Computed values

| formula | symmetry | method | X-ray linear dichroism (XLD) at the sulfur K edge [Mb] | energy of the first S K-edge peak below the conduction band minimum (BSE) [eV] |
|---|---|---|---|---|
| Cu2S2Se2SiZn | C2 | BSE on r2SCAN | 0.18 | -0.7 |
| Cu3STaTe3 | R3m | BSE on r2SCAN | 0.28 | 0.5 |
| rock-salt CaS | Fm-3m | BSE on r2SCAN | 0.00 | -3.0 |
| AgAlSSe | I2_12_12_1 | BSE on r2SCAN | 0.08 | -1.0 |
| HISSr | P6_3mc | BSE on r2SCAN | 0.45 | 2.4 |
| PrSmS3 | R-3 | BSE on r2SCAN | 0.02 | -2.9 |
| Bi4CaS7 | Cm | BSE on r2SCAN | 0.14 | -0.9 |
| Dy4MgS7 | C2/m | BSE on r2SCAN | 0.07 | -4.2 |
| Cu2MgS2Se2Si | C2 | BSE on r2SCAN | 0.26 | -3.1 |
| chalcopyrite CuGaS2 | I-42d | BSE on r2SCAN | 0.05 | 0.0 |
| Cu2ZnGeTe2S2 | C2 | BSE on r2SCAN | 0.37 | 0.1 |
| MgSSeZn | P3m1 | BSE on r2SCAN | 0.15 | -2.6 |
| pavonite (AgBi3S5) | - | BSE on r2SCAN | 0.28 | -1.1 |
| HgZn2S3 | Fdd2 | BSE on r2SCAN | 0.20 | -2.3 |
| Cu2GeS2Se2Zn | Pmn2_1 | BSE on r2SCAN | 0.42 | 0.5 |
| As2S5 | Fdd2 | BSE on r2SCAN | 0.59 | 1.6 |
| ordered Sb2Se1.5S1.5 | Pmc2_1 | BSE on r2SCAN | 0.24 | -0.7 |
| Ag2SSnTe3Zn | Cm | BSE on r2SCAN | 0.30 | -0.1 |
| K3Na(SO4)2 | P-3m1 | BSE on r2SCAN | 0.53 | 2.5 |
| CsLa2AgS4 | Cmcm | BSE on r2SCAN | 0.13 | -3.0 |
| 2H-GaS | - | BSE on r2SCAN | 0.19 | 0.5 |
| alpha-S | Fddd | BSE on r2SCAN | 0.83 | 2.0 |
| AsBi3S3 | R3m | BSE on r2SCAN | 0.08 | -0.4 |
| BiCdS2Cl | Pnma | BSE on r2SCAN | 0.40 | 0.1 |